First-principles data

pseudomorphic Ti/Ag(111), 3 monolayers / r2SCAN+rVV10 / work function 4.17 eV / d_min(first layer–Ag_sub) 2.89 angstrom / magnitude of the Hirshfeld spin moment per top-layer atom 1.28 Bohr magnetons / ε_d − E_F (top layer) 1.27 eV
S-covered Mo(100) at a coverage of 2.5 S atoms/nm², starting from the clean surface, 0.79 nm² cell / rev-vdW-DF2//r2SCAN+rVV10 (remark: r2SCAN+rVV10 missed its lab check on level shifts; r2SCAN+rVV10's magnetism here may be an artefact) / work function 4.29 eV / ΔWF vs. unmodified surface -0.07 eV